r2SCAN+U predicts that Ag2PdCr2O6 (C2/m) has a volume per atom of 13.1 Å³ per atom. r²SCAN gives MgAl2B28 (Cm, monoclinic) a volume per atom of 7.8 Å³ per atom.